Calculated properties

rhombohedral Al3Sc2Y2N7 (R-3m) by LDA -> calculated widest gap near the Fermi level 0.243 eV, calculated gap between filled and empty levels 0.243 eV
keatite (SiO2), (001) slab, 4.6 Å film by PW91 -> electron affinity 4.45 eV [measured: SiO2 (amorphous): electron affinity = 0.9 eV (300 K, approximate)]
monoclinic ZnCdBe2Te4 (Cm) by revPBE+D3 -> mean electron effective mass 0.17 electron masses
(11-20) trigonal AlInSb2 surface (P3m1), 8.9 Å film by revPBE -> calculated smallest direct gap 1.502 eV
tetragonal TiZrHf2O8 (I-42m), neutral Hf vacancy, 24-atom cell, from the pure elements by PW91 (remark: doubtful: it includes the strain energy of another functional's geometry) -> formation energy 16.14 eV
monoclinic InCuSSe (Cc) by PBE -> shear modulus (Hill average) 23.03 GPa, Young's modulus (Hill average) 61.14 GPa
(100) monoclinic Al9NbTa2 surface (C2/m), 8.5 Å film by WC -> density of states within about 0.2 eV of the Fermi level 0.705 states/eV per atom
orthorhombic SnSi3O8 (Cmmm), substitutional Ag on the Si site (site 2 of 2), 1 in 6 by PBEsol (remark: doubtful) -> net spin moment of the cell 0.499 μB, largest spin moment on one atom 0.164 μB
orthorhombic NbZrHfN3 (Fmm2) by revPBE -> volume 11.7 Å³ per atom
(010) orthorhombic Ti3HfN2 surface (Amm2), 7.0 Å film by PBEsol -> density of states within about 0.2 eV of the Fermi level 0.842 states/eV per atom
(100) triclinic WHfO4 surface (P-1), 10.0 Å film by LDA -> electron affinity 3.59 eV
CsGaS2-mC16 (C2/c), neutral Cs vacancy, 32-atom cell by r2SCAN+D3(BJ) (remark: doubtful) -> net spin moment of the cell 0.913 μB
WTe2, substitutional Mo on the W site in a sheet, 1 in 12 by LDA -> electron affinity 3.79 eV
(001) FeSi-type OsSi surface, 9.6 Å film by LAK (remark: doubtful: it includes the strain energy of another functional's geometry) -> surface energy 2.71 J/m²
tetragonal SnHf2SiO8 (I-4m2), substitutional vanadium on the Hf site (4-fold site), 1 in 4 by PBEsol -> net spin moment of the cell 1 μB, largest spin moment on one atom 1.022 μB
rhombohedral In2TeSe (R3m) by HSE06@PBE (remark: doubtful: the gap is so narrow that the bands may be crossed or inverted) -> calculated smallest direct gap 0.164 eV